First-principles data

fluorinated m-HfO2(-111) with 18.3 F/nm², reaction Hf* + 4 F* + 4 NH3(g) → Hf vacancy + Hf(NH2)4(g) + 4 HF(g) at a top Hf atom (originally bonded to 6 F; already out on the surface, 6.3 Å from its lattice site), in a rebuilt form of the surface, 1.31 nm² cell by HSE06-D3(BJ)//r2SCAN+rVV10 (remark: r2SCAN+rVV10 missed its lab check on which materials etch; the surface has many rebuilt forms, and lower ones may exist; the surface is metastable, as it has a lower form) -> overall reaction energy per removed atom 7.19 eV
ZrF4(s) (C2/c), etch reaction ZrF4(s) + 2 H2O(g) → ZrF2(OH)2(g) + 2 HF(g) by rev-vdW-DF2//r2SCAN+rVV10 (remark: only r2SCAN+rVV10 has a lab check's verdict) -> overall reaction energy per removed atom 2.94 eV
Y2O3(s) (Ia-3), etch reaction 1/2 Y2O3(s) + 3 HCl(g) + 2 CH3CN(g) → YCl3(CH3CN)2(g) + 1.5 H2O(g) by r2SCAN+rVV10 -> overall reaction energy per removed atom -1.07 eV
α-AlF3(01-12) with one extra AlF3 formula unit, reaction Al* + 3 F* + THF(g) → AlF3(THF)(g) at the added Al atom (originally bonded to 5 F), 1.92 nm² cell by HSE06-D3(BJ)//r2SCAN+rVV10 (remark: not checked against measurements) -> overall reaction energy per removed atom 1.51 eV
ScF3(s) (Pm-3m), etch reaction ScF3(s) + CH3CN(g) → ScF3(CH3CN)(g) by RPBE//r2SCAN+rVV10 (remark: only r2SCAN+rVV10 has a lab check's verdict) -> overall reaction energy per removed atom 1.44 eV
MnCl2(10-14), reaction Mn* + 2 Cl* + PEt3(g) → Mn vacancy + MnCl2(PEt3)(g) at a top Mn atom (originally bonded to 5 Cl), 1.58 nm² cell by RPBE//r2SCAN+rVV10 (remark: not checked against measurements) -> overall reaction energy per removed atom 0.20 eV
fivefold-coordinated site on GaF3(01-12), reaction Ga* + 3 F* + PEt3(g) → Ga vacancy + GaF3(PEt3)(g) at a top Ga atom (originally bonded to 5 F), 2.01 nm² cell by rev-vdW-DF2//r2SCAN+rVV10 (remark: not checked against measurements) -> overall reaction energy per removed atom 1.96 eV
MgF2(s) (P42/mnm), etch reaction MgF2(s) + iPrOH(g) → MgF(OiPr)(g) + HF(g) by RPBE//r2SCAN+rVV10 (remark: only r2SCAN+rVV10 has a lab check's verdict) -> overall reaction energy per removed atom 3.75 eV
bare (0001) surface of hexagonal La2O3, reaction La* + 3 HCl(g) + 2 NH3(g) → La vacancy holding 3 H + LaCl3(NH3)2(g) at a top La atom (originally bonded to 6 O), 1.20 nm² cell by RPBE//r2SCAN+rVV10 (remark: not checked against measurements) -> overall reaction energy per removed atom -3.44 eV
CuCl(s) (F-43m), etch reaction CuCl(s) + Hacac(g) → Cu(acac)(g) + HCl(g) by r2SCAN+rVV10 -> overall reaction energy per removed atom 2.73 eV
(0001) LaF3, reaction La* + 3 F* + 3 Hacnac(g) → La vacancy + La(acnac)3(g) + 3 HF(g) (acnac = 4-iminopent-2-en-2-olate) at a top La atom (originally bonded to 9 F), 1.33 nm² cell by rev-vdW-DF2//r2SCAN+rVV10 (remark: r2SCAN+rVV10 missed its lab check on which materials etch) -> overall reaction energy per removed atom 5.99 eV
β-ZrF4(-111), reaction Zr* + 4 F* + 4 HNMe2(g) → Zr vacancy + Zr(NMe2)4(g) + 4 HF(g) at a top Zr atom (originally bonded to 6 F), 1.80 nm² cell by HSE06-D3(BJ)//r2SCAN+rVV10 (remark: r2SCAN+rVV10 missed its lab check on which materials etch) -> overall reaction energy per removed atom 7.05 eV
(110) ZnF2, reaction Zn* + 2 F* + Hdmae(g) → Zn vacancy + ZnF(dmae)(g) + HF(g) (dmae = 2-dimethylaminoethoxide) at a top Zn atom (originally bonded to 5 F), 1.65 nm² cell by r2SCAN+rVV10 (remark: this method missed its lab check on which materials etch) -> overall reaction energy per removed atom 3.67 eV
FeCl2(s) (C2/m), etch reaction FeCl2(s) + NH3(g) → FeCl2(NH3)(g) by RPBE//r2SCAN+rVV10 (remark: only r2SCAN+rVV10 has a lab check's verdict) -> overall reaction energy per removed atom -0.24 eV
(001) SnF4, reaction Sn* + 4 F* + 3 CF3COOH(g) → Sn vacancy + SnF(CF3COO)3(g) + 3 HF(g) at a top Sn atom (originally bonded to 6 F), 1.65 nm² cell by RPBE//r2SCAN+rVV10 (remark: r2SCAN+rVV10 missed its lab check on which materials etch) -> overall reaction energy per removed atom 1.79 eV
NiF2(s) (P42/mnm), etch reaction NiF2(s) + 2 HNMe2(g) → Ni(NMe2)2(g) + 2 HF(g) by ωB97M-V//r2SCAN+rVV10 (remark: only r2SCAN+rVV10 has a lab check's verdict; its electronic state is in doubt) -> overall reaction energy per removed atom 4.55 eV
fluorinated rutile SnO2(110), with 9.3 F per nm², reaction Sn* + 4 F* + PMe3(g) → Sn vacancy + SnF4(PMe3)(g) at a top Sn atom (originally bonded to 5 O and 1 F), 1.29 nm² cell by r2SCAN+rVV10 (remark: not checked against measurements; sensitive to the slab's thickness) -> overall reaction energy per removed atom 4.36 eV
(10-10) LaCl3, reaction La* + 3 Cl* + 3 CH3COOH(g) → La vacancy + La(CH3COO)3(g) + 3 HCl(g) at a top La atom (originally bonded to 8 Cl), 1.96 nm² cell by HSE06-D3(BJ)//r2SCAN+rVV10 (remark: r2SCAN+rVV10 missed its lab check on which materials etch) -> overall reaction energy per removed atom 4.79 eV
SrF2(s) (Fm-3m), etch reaction SrF2(s) + en(g) → SrF2(en)(g) (en = ethylenediamine) by r2SCAN+rVV10 -> overall reaction energy per removed atom 3.19 eV